formula, symmetry, method, "smallest vertical gap relative to the band gap Eg, both from DD-r2SCANH [eV]"
orthorhombic magnesium germanium nitride, -, DD-r2SCANH with spin-orbit coupling, 0.00
CsLaCdSe3, Cmcm, DD-r2SCANH with spin-orbit coupling, 0.00
scheelite hafnium germanate, -, DD-r2SCANH with spin-orbit coupling, 0.18
Ca₃SbI₃, "I4₁32, No. 214", DD-r2SCANH with spin-orbit coupling, 0.00
Ca2AsI, R-3m, DD-r2SCANH with spin-orbit coupling, 0.44
pyrochlore Sc2Si2O7, Fd-3m, DD-r2SCANH, 0.08
Ca₂BaO₃, "P3̄m1, No. 164", DD-r2SCANH with spin-orbit coupling, 0.21
rock-salt strontia, -, DD-r2SCANH with spin-orbit coupling, 0.08
ordered CuGa₀.₅Al₀.₅S₂, "I4̄, No. 82", DD-r2SCANH with spin-orbit coupling, 0.00